YSc$_2$Pb$_4$ [Immm, no. 71] / HSE06 / formation energy from the elements: -0.34 eV per atom
RuNi$_2$Cu$_3$ [Pm, no. 6] / r2SCAN / formation energy from the elements: 0.12 eV per atom
NbWCo$_3$ [Cc, no. 9] / r2SCAN / formation energy from the elements: 0.11 eV per atom
Ca$_3$In$_2$O$_6$ [I4/mmm, no. 139] / mBEEF (remark: doubtful: it includes the strain energy of another functional's geometry) / formation energy from the elements: -2.36 eV per atom
Ta$_4$CdC$_3$ [P6$_3$/mmc, no. 194] / BEEF-vdW (remark: doubtful: it includes the strain energy of another functional's geometry) / formation energy from the elements: -0.51 eV per atom
RbAlAsH [P6$_3$mc, no. 186] / MACE-MPA-0+D3(BJ) (machine-learned potential) / formation energy from the elements: -0.48 eV per atom
Ag$_2$AlGaGeO$_6$ [C2, no. 5] / LDA (remark: doubtful: it includes the strain energy of another functional's geometry) / formation energy from the elements: -1.84 eV per atom
monoclinic copper germanium sulphide [Cc, no. 9] / r2SCAN / formation energy from the elements: -0.42 eV per atom [measured: formation enthalpy -213.7 kJ/mol (298 K, EMF)]